Computed values

RPBE//r²SCAN+rVV10 predicts that the reaction H(g) + SiH3* → SiH2* + H2(g) (abstraction by a radical) at a surface C atom on diamond (110) (H-terminated apart from the reacting site) (a neighbouring C bears H, 1.07 nm² cell) (remark: r2SCAN+rVV10 missed its lab check on barriers; no saddle was found) has an energetic span of the reaction path, desorption included (largest rise from any state to a later one) of 0.06 eV.
PW6B95-D3(BJ)//ωB97X-D3(BJ) predicts that the reactant complex of the gas-phase abstraction Rh(MeCp)(chd) + Br → Rh(cyclo[CH2CHCHCHCHCH])(MeCp) + HBr (doublet; chd: 1,3-cyclohexadiene) (remark: not checked against measurements) has a 298 K enthalpy referenced to the isolated reactants of -132.8 kJ mol⁻¹.
BEEF-vdW on rev-vdW-DF2 geometries predicts that an ordered monolayer of the carboxylic acid C13H26O2 (R-COOH → RCOO* + ½ H2, R = dodecyl) on pristine (111) facet of Pt (remark: this kind of calculation missed its lab check) has a grafting density giving the lowest per-molecule energy (of 3.75, 4.28 and 5) of 4.28 molecules/nm².
optB88-vdW on rev-vdW-DF2 geometries predicts that an ordered monolayer of the phosphonic acid C12H27O3P (R-PO(OH)2 → RPO3H* + ½ H2, R = dodecyl) on bare θ-TaN(0001), ending in Ta (3.84 molecules per nm², 2 per cell) (remark: not checked against measurements; noisy by about 0.05 eV) has a Φ_bare of 5.26 eV.
r²SCAN+rVV10 gives the reaction SbH3(g) → SbH2* + H* (dissociative adsorption; SbH2 goes to the Al atom and H to the As atom) at two bonded surface atoms (bare Al and bare As) on bare (110) face of AlAs (1.36 nm² cell) a ZPE correction to the activation energy relative to the adsorbed state of -0.08 eV, a ΔZPE (separated reactants → transition state) of -0.02 eV, a ΔZPE_ads (pre-reaction state) of 0.06 eV and a zero-point energy correction to ΔE_rxn (separated reactants → product) of 0.03 eV.
r²SCAN gives a C dangling bond (backed by three Si) with Sb in place of the C near the interface of SiO2 on the polar faces of 4H-SiC (1.0 Å into the 4H-SiC from interface 2, the C face, (000-1), of 4H-SiC against SiO2) (remark: one site in one model; shallow levels aren't counted; its depth differs with its charge) a favored charge state with the Fermi energy at the 4H-SiC VBM of 1 e and a most stable charge state when EF lies at the CBM of 4H-SiC of 0.00 e.
r²SCAN+rVV10 predicts that the etch step CCl4(g) → CCl3 (on 2 Al) + Cl (on 1 Al), where the CCl3 is held only through its Cl, with no bond from its C to the surface (CCl4 breaking its C-Cl bond) on (10-10) face of AlN with no preadsorbed species (0.93 nm² cell) (remark: charges from the smooth valence density) has a q_Bader(reacting Al) at the TS of 2.40 e, a q_Bader(reacting N) at the TS of -2.22 e, a q_Bader(reacting C) at the TS of 0.41 e and a q_Bader(reacting Cl) at the TS of -0.62 e.
HSE predicts that Li on Zn's site next to Li on Zn's site in wurtzite ZnO (P63mc) (charge -1, spin 1/2, about C1 symmetry, nucleus: Zn with 4 O at 1.95 to 1.98 Å, 1.98 Å from the atom with the most spin) has a ⁶⁷Zn electric quadrupole coupling e²qQ/h of 11.3 MHz, a quadrupole asymmetry parameter of 0.34, a spin-up minus spin-down electron count in the atom's Voronoi cell of 0.006 electrons, a spin-up minus spin-down s occupation in the atom's PAW sphere of -0.005 electrons, an integrated p spin density inside the atomic PAW sphere of -0.007 electrons and an atomic d spin population ρd (PAW sphere) of 0.018 electrons.
GGA-PBEsol predicts that Mn solute at the (11-24)[1-100] symmetrical tilt grain boundary in hcp Ru (one solute atom per 0.65 nm²) (remark: the same calculation in r2SCAN missed its lab check) has an E_seg at the most favorable segregation site, relative to a substitutional site in bulk Ru (negative if bound) of 0.01 eV.
r²SCAN ΔSCF on r²SCAN+rVV10 geometries predicts that a C atom (bonded to 2 H and C, and to N of the surface) of intact adsorbed C2H4 on clean (10-10)-oriented GaN surface (coverage 1.01 per nm²) (remark: not checked against measurements) has a ΔEB(C 1s) relative to C coordinated by 2 H and one C in C2H4 gas of -0.58 eV, a C 1s BE shift due to initial-state effects (ref. C bound to 2 H and C in C2H4 vapour) of 1.29 eV and a core-hole screening contribution to the C 1s binding energy shift with respect to C bound to 2 H and another C in gaseous C2H4 of -1.87 eV.
rev-vdW-DF2 predicts that the reaction SiH2Br2* → SiH2Br* + Br* on Si-terminated Mo5Si3(110) (remark: it probably has a faster way to split) has a dTS(Br-Si), breaking bond of 2.90 Å, a ν‡ (magnitude of the imaginary frequency, fixed slab) of 116 cm^-1, a q_Bader(ads) at the TS of -0.46 e and a ZPE(TS) − ZPE(reactant state) of 0.01 eV.
LAK on r²SCAN geometries predicts that a Ga atom (bonded to 4 O; 3.41 Å from the defect) at interstitial H (charge +1; as a hydroxyl; nearest metals Zn at 2.5 Å, In at 2.7 Å, Zn at 3.0 Å, Zn at 3.1 Å and Ga at 3.4 Å) in reduced-density amorphous InGaZnO4 (ρ = 5.24 g cm⁻³) (remark: such values missed their lab check; a learned potential made the glass; includes a lasting rearrangement of the glass) has a nuclear quadrupole coupling constant C_Q of ⁷¹Ga of -13.1 MHz.
TASK on r²SCAN geometries gives MgZnO2 (Pmc21) with Mo on 6.25% of the Zn sites (1.3×10²¹ cm⁻³) (ordered alloy, periodic array of neutral dopants, at the undoped r2SCAN lattice, site symmetry 1, no spin-orbit coupling) (remark: not checked against measurements; another form is close in energy, and other methods may prefer it; the conduction band edge is ill-defined) a change in energy on doping of the lowest component of the split majority-spin conduction band edge of -1.030 eV, a spectral weight of the lowest CBM-derived majority-spin level of 20 %, a doping-induced shift of the second-lowest majority-spin CBM sublevel of 0.224 eV and a SW of the second-lowest conduction-band-edge sublevel, majority spin of 68 %.
r²SCAN gives interstitial N at the coincidence interface of tetragonal MoSi2(110) with TiN(001) (one solute atom per 1.06 nm², matched at 6:12 surface cells, rotated by 1.7°, TiN strained by 2.7% and -3.8%) (remark: not checked against measurements; an idealized interface, with no sites tried inside the TiN) an E_seg,FS (interstitial site in bulk MoSi2, solute on the TiN fracture surface, negative if favourable) of -1.97 eV.
HSE predicts that F on O's site next to Ge on Y's site in cubic Y2O3 (Ia-3) (charge -1, spin 1/2, on the Y site with 6 O at a mean 2.28 Å, about C1 symmetry, nucleus: O with 3 Y at 2.18 to 2.20 Å, 3.18 Å from the atom with the most spin) has an integrated p spin density inside the atomic PAW sphere of 0.013 electrons.
LAK on r²SCAN geometries gives a Zn atom (bonded to 4 O at 1.90 to 2.07 Å) in a-In–Ga–Zn–O with cation ratio In:Ga:Zn = 1:1:2 (defect-free, quenched sample 7) (remark: such values missed their lab check; a learned potential made the glass) a ⁶⁷Zn quadrupole coupling C_Q (eQV_zz/h) of 31.6 MHz.
TASK gives V_Ga close to the coherent Al0.5Ga0.5N/GaN(0001) heterointerface, Al0.5Ga0.5N strained to GaN (1.6 Å into the GaN from interface 2, the N face, (000-1), of GaN against Al0.5Ga0.5N, at a site bonded to 4 N) (remark: one site in one model; one charge is only metastable; the defect moves or rebonds away from this site; not converged with the cell's size; the same calculation in HSE06 missed its lab check) a (+4/+3) charge transition level above the VBM of GaN of -0.53 eV.
optB88-vdW on rev-vdW-DF2 geometries gives an ordered monolayer of the phosphonic acid C6H2F5O3P (R-PO(OH)2 → RPO3H* + ½ H2, R = pentafluorophenyl) on unfunctionalized RuAl(110) (3.99 molecules per nm², 2 per cell) (remark: this kind of calculation missed its lab check; r2SCAN+rVV10's magnetism here may be an artefact; such changes were mostly too negative; noisy by about 0.05 eV) a work function difference (coated minus uncoated) of -0.38 eV.
HSE06 ΔSCF predicts that an O atom (bonded to 1 Al at 1.81 Å, 1 Ga at 1.82 Å and 1 In at 2.24 Å; 1.9 Å from the defect's centre; 0.6 Å into the amorphous InGa3Zn2O8 from the interface) at an O vacancy (charge +2; 0.2 Å into the amorphous InGa3Zn2O8 from the interface) in a stack of amorphous Al2O3 on amorphous InGa3Zn2O8 (remark: atoms' shifts narrowly missed their lab check; one small model of the interface; includes a wider rearrangement of the stack) has an O 1s chemical shift from the average binding energy in the bulk-like region of the amorphous InGa3Zn2O8 in the absence of the defect of 0.61 eV.
HSE gives F on O's site next to Y on Ti's site in anatase TiO2 (I41/amd) (in its lowest form at each charge) (remark: not checked against measurements) a formation energy change ΔE_form of the defect in charge state 0 for a -1.5% hydrostatic change in cell volume of 300 meV, a formation energy change ΔE_form of the defect in charge state 0 for a +1.5% hydrostatic change in cell volume of -300 meV, an E_form(ε_biax = -2%) − E_form(ε_biax = 0), (001) plane, q = 0 of 430 meV, an E_form(ε_biax = +2%) − E_form(ε_biax = 0), (001) plane, q = 0 of -423 meV, an E_form(ε = -1%) − E_form(ε = 0), uniaxial σ ∥ [100], q = 0, lowest-energy orientation of 48 meV and an E_form(ε = +1%) − E_form(ε = 0), uniaxial σ ∥ [100], q = 0, lowest-energy orientation of -123 meV.
HSE06 ΔSCF predicts that a Zn atom (bonded to 3 O at 1.94 to 2.10 Å and 1 Zn at 2.61 Å; 1.7 Å from the defect's centre; 2.6 Å into the amorphous InGaZn4O7 from the interface) at an O vacancy (charge 0; 2.7 Å into the amorphous InGaZn4O7 from the interface) in a stack of amorphous HfO2/amorphous InGaZn4O7 heterostructure (remark: atoms' shifts narrowly missed their lab check; one small model of the interface) has a Zn 2p core-level shift (CLS) referenced to the same atom in the defect-free cell of 0.12 eV.
a collision-limit estimate on ωB97M-V//PBE0-D3(BJ) gives the gas-phase reaction Ti(OMe)3(OEt) → Ti(OMe)3 + OEt (remark: not checked against measurements; unsure, as CCSD(T) disagrees) an upper limit of log10 k∞ (k∞ in s⁻¹) at 200 °C of -20.8, an upper limit of log10 k∞ (k∞ in s⁻¹) at 300 °C of -13.5 and an upper limit of log10 k∞ (k∞ in s⁻¹) at 400 °C of -8.4.
HSE06 + transition-state theory with r²SCAN prefactors predicts that hydrogen interstitial (H_i) in amorphous In-W oxide with In:W = 5:1 (165-atom sample no. 6) (remark: a learned potential made the glass; the activation energy is too high, to judge by measurements on In-Ga-Zn oxides) has an activation energy for defect diffusion (charge +1, 100–400 °C) of 1.47 eV and a lg(D0 / cm² s⁻¹), charge state +1, Arrhenius fit over 100–400 °C of 0.1.
B3LYP-D4/C-PCM gives the scission of the Si-N bond of Si(NH2)3-NH2 (a Si3N4 model cluster) by OH⁻ in aqueous solution (no further explicit waters, etchant at 1 mol/L, associative path) (remark: this method missed its lab check; with so few waters the barrier may be far off; ωB97M-V's Si-N barriers are far below those from measured etch rates) an increase in Gibbs energy at 25 °C across the pair of points setting the barrier in ωB97M-V of 94.6 kJ mol⁻¹.
harmonic transition-state theory on RPBE//rev-vdW-DF2 gives the splitting of surface-bound Mo(NH3)(PF3) into surface-bound Mo(NH2)(PF3) and one hydrogen adatom on the (001) face of beta-Mo2N terminated by molybdenum and nitrogen a log10 of the reverse reaction rate per site in s⁻¹ at unit coverages and 300 °C of -1.5.
r²SCAN gives brittle cleavage parallel to the (011) crystallographic plane of PtSi (Pnma, No. 62) (MnP-type structure, axes b < a < c, cut between atomic planes 1.03 Å apart, with Si outermost on both sides) (remark: in r2SCAN the structure is unstable, or nearly so, even before it's strained) a broken-bond density of 30.7 per nm².
optB86b-vdW on r²SCAN geometries gives diffusion of interstitial manganese in Zr (P63/mmc, No. 194) (remark: not checked against measurements) a formation energy of the highest transition state for Mn migration, referenced to bulk Mn of 1.48 eV.
r²SCAN+rVV10 with PBEsol's Born charges and ε∞ predicts that the 8-formula-unit perovskite SrHfO3 cell containing 1 La and 1 Li in place of Sr atoms (lowest arrangement found, stress-free, space group Pm, pseudocubic axes a ≤ b ≤ c, single domain at 0 K and fixed strain) (remark: this method missed its lab check) has an average static permittivity ⟨εs⟩ of 27.6, a static k-value in the a direction of 31.7, a static dielectric tensor component εbb of 25.7 and a static dielectric constant along c of 25.5.
PBEsol ΔSCF on r²SCAN+rVV10 geometries predicts that an O atom (bonded to H and C) of intact adsorbed HCOOH on bare Cu(100) (coverage 0.99 per nm²) has an O 1s core-level binding energy (CLBE, Fermi-level reference, aligned to one measured peak) of 533.64 eV.
HSE predicts that Si-doped monoclinic Hf0.75Zr0.25O2 (P21/c) with 6.25% of cation sites substituted (stress-free, one quasi-random Hf23Zr7Si2O64 cell) (remark: not checked against measurements) has a computed bandgap (counting any defect levels) of 5.74 eV.
DFT-LDA gives a bilayer of GaSe-type GaInS2 (S-Ga-In-S from the bottom) on SnS2 sliding from AbC AbbA to AbC BccB stacking (sites lettered from the bottom, anions in capitals, strained to a common lattice) (remark: not checked against measurements; the LDA lacks long-range dispersion) an interlayer binding energy (in AbC AbbA stacking) of 10.03 meV/Å².
LC-ωPBE-D3(BJ)/SMD//B3LYP-D4 predicts that the aqueous cleavage of the Sn-N bond of Sn(OH)3-NHSn(OH)3 (a cluster model of the oxidised surface of a nitride of Sn) by HF (3 further explicit waters, etchant at 1 mol/L, a path on which the metal first binds the new group) (remark: this method missed its lab check; the metal has fewer neighbors than in many solids, so may react far more easily than its film; the metal may hold too few waters; ωB97M-V's barriers on metals are below measured ones; forms with a further bridge, which can be much lower, were left out) has a free energy of activation ΔG_act (25 °C, max. rise from reactants or any prior minimum) of 71.8 kJ mol⁻¹ and a decadic logarithm of the Eyring–Polanyi rate per bond in s⁻¹ at 25 °C with etchant at 1 mol dm⁻³ of 0.2.